Computed values

C30H26F8N4O2 (P-1) by r²SCAN+rVV10 => average Bader volume of C 9.1 Å^3, average Bader volume of H 5.7 Å^3, average Bader volume of O 15.6 Å^3, average Bader volume of N 13.8 Å^3, average Bader volume of F 14.7 Å^3
CaRhIO6 (P-31c) by DFT-r2SCAN => in-plane (ab) hole effective mass 5.3 m₀, m*_h,∥c 19 m₀
RbK2RhH6 (Fm-3m) by DFT-r2SCAN => volume per atom 15.4 Å3/atom
La2Pd4SbAs3 (P-4m2) by DFT-r2SCAN => interband ε_2 at 3 eV 10, interband ε_2 at 5 eV 8.1
Ba2CuAu6Si (R-3m) by DFT-r2SCAN => Fermi-level density of states 0.44 per eV per atom
YSc2Se4 (Cmcm) by DFT-r2SCAN => enthalpy of formation -2.01 eV/atom
Li2AgUCl8 (P-1) by r²SCAN+U => calculated E_g (direct) 1.02 eV, calculated E_g^SOC 0.81 eV
Ba8RhP3Cl4 (R-3m) by r²SCAN+rVV10 => average electron effective mass 0.94 m₀
SrRhPdSn2 (P4/nmm) by DFT-r2SCAN => bulk modulus K 89 GPa
K2MnGeSe4 (I-42m) by r²SCAN+rVV10 => enthalpy of formation -1.00 eV/atom
Y5TeSe4 (C2/m) by r²SCAN+rVV10 => calculated E_g^SOC 0.00 eV
LaRhSi2 (R-3m) by DFT-r2SCAN => volume per atom 19.4 Å3/atom
Ag3(AsF6)Br2 (C2/m) by DFT-r2SCAN => electron m* at 28° relative to [101] 0.38 m₀, electron effective mass along the b axis 0.43 m₀, electron m* at 24° relative to [10−1] 0.53 m₀
Rb3Pu2ZrSe6 (C2/m) by DFT-HSE06 => calculated band gap 0.13 eV
TiPdSi (P21/m) by DFT-r2SCAN => ω_p 1.64 eV, root-mean-square Fermi velocity 2.02 ×10⁵ m/s, figure of merit ρ_0λ 40.0 ×10⁻¹⁶ Ω m², smallest intraband plasma frequency 1.16 eV, largest principal plasma frequency 2.25 eV, resistivity scaling figure of merit ρλ for the best axis 24.0 ×10⁻¹⁶ Ω m²
Sc2ZrZn (Imm2) by DFT-r2SCAN => ε′(633 nm) 0.44, imaginary part of the dielectric function at 633 nm 21
Y3NiPt2 (P2_1/m) by DFT-r2SCAN => ε′(633 nm) -2.5, imaginary part of the dielectric function at 633 nm 17
RhAu3Zn7 (Cmcm) by DFT-r2SCAN => average Bader volume of Rh 17.1 Å^3, average Bader volume of Au 20.6 Å^3, average Bader volume of Zn 12.8 Å^3
TaNbVRu (F-43m) by DFT-r2SCAN => σ_abs/V for a small spherical nanoparticle in water at λ = 400–700 nm 9.6 μm²/μm³, σ_abs/V for a small spherical nanoparticle in water at λ = 700–1350 nm 3.3 μm²/μm³
Ba2Pd4Bi3As (P-4m2) by r²SCAN+rVV10 => ω_p 3.90 eV, root-mean-square Fermi velocity 5.05 ×10⁵ m/s, figure of merit ρ_0λ 18.6 ×10⁻¹⁶ Ω m², smallest intraband plasma frequency 1.38 eV, largest principal plasma frequency 4.67 eV, resistivity scaling figure of merit ρλ for the best axis 13.2 ×10⁻¹⁶ Ω m²
Y3NiB7 (Cmcm) by DFT-r2SCAN => mean atoms-in-molecules (AIM) charge on Y 1.61 e, mean atoms-in-molecules (AIM) charge on Ni 0.15 e, mean atoms-in-molecules (AIM) charge on B -0.71 e
Pt5SnGe (P4/mmm) by DFT-r2SCAN => mean atoms-in-molecules (AIM) charge on Pt -0.42 e, mean atoms-in-molecules (AIM) charge on Sn 1.27 e, mean atoms-in-molecules (AIM) charge on Ge 0.81 e
Nd2Cu2O5 (Pbam) by r²SCAN+U => Cu-site V_zz -8.11 ×10²¹ V/m², asymmetry parameter of the electric field gradient at Cu 0.14, absolute value of eQV_zz/h at the copper nucleus 43.1 MHz, highest Cu NQR frequency 21.6 MHz
CoRu3 (P-6m2) by DFT-r2SCAN => ε′(633 nm) -8.9, imaginary part of the dielectric function at 633 nm 57